Simulation summary

compound  space group  system  theory  result
LaYSeS  Cm  -  HSE12s  computed band gap 0.00 eV
B3As2Sb  Imm2  +2.4% biaxial strain in the (010) plane  DFT (PBEsol)  average volume per atom 15.6 Å³/atom
hexagonal TlY₂RbSe₄  P-6m2  -  DFT (PBEsol)  incompressibility 42 GPa
monoclinic SnMg₂GeN₄  Pc  -  DFT (PBEsol)  longitudinal sound velocity vl (polycrystalline) 7.000 km s⁻¹; transverse sound velocity vt of the polycrystalline aggregate 3.855 km s⁻¹; θD from the mean sound velocity 546.3 K
tetragonal RuZr₂Si₂  P4/mbm  -  DFT (PBEsol)  ΔHf -0.97 eV atom⁻¹
Rb2KPdF6  I4/m  -  HSE06 hybrid DFT  average volume per atom 18.4 Å³/atom
trigonal In₃Ni₂  P-3m1  biaxial ε∥ = +1%, (11-20) plane  MS0  DOS within ~0.2 eV of EF 0.318 states/eV per atom
monoclinic SnPb₂MgTe₄  C2/m  -  HISS+SOC  computed direct band gap 0.549 eV
monoclinic VP₂  C2/m  +1.6% [001] uniaxial strain  BEEF-vdW  DOS within ~0.2 eV of EF 0.184 states/eV per atom; E(ε) − E(0) 3.240 meV per atom; uniaxial stress σ (positive in tension) 4.731 GPa
NiAs-type MgSe  P6₃/mmc  (0001) biaxial strain, ε∥ = +1.5%, ε⊥ = 0  r2SCAN meta-GGA  E(ε) − E(0) 4.632 meV per atom; mean in-plane stress σ∥ (positive = tensile) 2.387 GPa
tetragonal Ga₂AgHf₃  P4/mmm  -  optB88-vdW  DOS within ~0.2 eV of EF 0.740 states/eV per atom
tetragonal CdPb₂SSe₂  I4mm  -  DFT (PBEsol)  DOS within ~0.2 eV of EF 0.074 states/eV per atom